When Eu2Pd2In [C2/c] is calculated with r2SCAN, the states at the Fermi level per eV per atom of its element (Eu 5d) is 0.43, the states at the Fermi level per eV per atom of its element (Eu 4f) is 0.56, the states at the Fermi level per eV per atom of its element (Pd 4d) is 0.17, the states at the Fermi level per eV per atom of its element (In 5s) is 0.034 and the states at the Fermi level per eV per atom of its element (In 5p) is 0.57.